Calculated properties

When cubic InCuMn2 (F-43m) is calculated with r²SCAN, the highest magnetic moment on any atom is 3.96 μB, the magnetization is 0.04 T, the absolute value of the spin polarization at E_F is 6 % and the FM stabilisation energy against the most favourable competing order is -286 meV per magnetic atom.
We ran r²SCAN on NaNbO3 (C2/c) and found that its modulus of rigidity (G) is 19 GPa and its modulus of elasticity is 51 GPa.
We ran r²SCAN on monoclinic ZnGeO2 (Pc) and found that its average volume per atom is 14.5 A^3/atom.
When orthorhombic W9C (Pmmn) is calculated with r²SCAN, the net spin moment is 0.00 μ_B/atom.
We ran HSE on monoclinic AlInBeSiN4 (Pc) and found that its computed band-gap energy is 4.39 eV.
When monoclinic ordered Zr0.5Ti0.5O2 (C2/c) is calculated with r²SCAN, the theoretical density is 5.29 g cm⁻³, the E_hull (compound itself excluded from the hull) is -3 meV atom⁻¹ and the E_coh is 7.16 eV atom⁻¹. Measurements on Zr0.5Ti0.5O2 (orthorhombic, Pbcn) find a density of 5.15 g/cm³ (theoretical density from unit cell).
When MnBe3 (Pmmn) is calculated with r²SCAN, the theoretical density is 3.78 g cm⁻³, the E_hull (compound itself excluded from the hull) is 78 meV atom⁻¹, the E_coh is 3.76 eV atom⁻¹ and the electronic density of states at the Fermi level N(E_F) is 0.16 per eV per atom.
When MoNiIrSi2 (Pnma) is calculated with r²SCAN, the formation enthalpy is -0.34 eV atom⁻¹.
When tetragonal PdRh3Fe8 (P4/mmm) is calculated with r²SCAN, the computed band-gap energy is 0.00 eV.
When Ni2Be3B (P63/mmc) (ion: Ni, by: vacancy, directions: 1) is calculated with r²SCAN (on a learned potential's structures, which DFT didn't relax again where its forces were small, with any size correction from that potential's own relaxations), the activation energy for nickel migration by the vacancy mechanism along the most favourable path is 0.75 eV.
When cubic AlTi6Sb (Pm-3) is calculated with r²SCAN, the net spin moment is 0.88 μ_B/atom.
When Sn5Te4 (P4/nmm) is calculated with r²SCAN+rVV10, the formation enthalpy is -0.23 eV atom⁻¹.
We ran r²SCAN+U on orthorhombic Sc2NiO5 (Cmcm) (remark: the magnetic order is undecided) and found that its highest magnetic moment on any atom is 0.49 μB, its magnetization is 0.00 T, its absolute value of the spin polarization at E_F is 97 % and its FM stabilisation energy against the most favourable competing order is 0.0 meV per magnetic atom.
When cubic Mn3LiN (Pm-3m) is calculated with r²SCAN, the compression modulus is 95 GPa.
We ran r²SCAN on monoclinic InBe2Si2N5 (P21) and found that its computed minimum direct energy gap is 4.02 eV.
We ran HSE on RbLi(NO3)2 (P212121) and found that its computed band-gap energy is 5.53 eV.